Calculated properties

- L10 titanium aluminide, point defect Zr_{Al}, 1/16 substitution: OFR2 density of states within about 0.4 eV of the Fermi energy 0.895 states/eV per atom
- Mg6AlO8 [Fm-3m], neutral point defect V_{O} (6-fold site), 60-atom supercell: AM05 density of states within about 0.4 eV of the Fermi energy 0.515 states/eV per atom
- Zr2InGa2 [P4/mbm], Pb substituting for Ga, 1 in 12: r2SCAN density of states within about 0.4 eV of the Fermi energy 0.491 states/eV per atom
- Mg4IrPtSi2 [P-6m2], neutral point defect V_{Pt}, 32-atom supercell: vdW-DF2 density of states within about 0.4 eV of the Fermi energy 0.219 states/eV per atom
- Sn3Cu2Ag [R-3c]: PBEsol density of states within about 0.4 eV of the Fermi energy 0.349 states/eV per atom, highest phonon frequency at q = 0 for the cell used in the calculation 221.0 1/cm, enthalpy of mixing ΔH_mix from the P63/mmc end members SnCu and SnAg 23.84 meV atom⁻¹
- AlB2-type ZrB2 [P6/mmm], Ir substituting for Zr, 1 in 8: r2SCAN+rVV10 density of states within about 0.4 eV of the Fermi energy 0.215 states/eV per atom
- Y8InSn5 [I-4]: mBEEF density of states within about 0.4 eV of the Fermi energy 0.500 states/eV per atom
- BaCo2N2 [I4/mcm], point defect B_{N}, 1/12 substitution: PBEsol density of states within about 0.4 eV of the Fermi energy 0.380 states/eV per atom